LDA on r2SCAN+rVV10 geometries gives a shorted capacitor of wurtzite Al0.67Sc0.33N (0001) between Pt(111) electrodes (8 cation planes thick, ordered alloy with zigzag chains of the rarer cation, fcc Pt strained to fit the film, abrupt single-domain model, polarized from bottom to top, with one added H atom in the layer of cation plane 7 from the bottom, one per 55 Å², neutral cell) (remark: not checked against measurements) an uncorrected E$_{form}$ of the added H (reference H$_{2}$, 0 K) of -0.03 eV.